DFT results

We ran ωB97M-V/SMD//B3LYP-D4 on the first intermediate of H₂O₂-mediated aqueous oxidation of the Ga-P bond in Ga(OH)₂(H₂O)-PH₂, a cluster representing GaP (6 further explicit waters, etchant at 1 mol/L, multistep oxidation; at this point: with the bond whole and a new group other than water on the metal) and found that its Ga–P(leaving group) Wiberg bond index is 0.96, its charge of the central Ga in Knizia's intrinsic atomic orbital scheme is 1.09 e and its IAO atomic charge on the departing P atom is -0.21 e.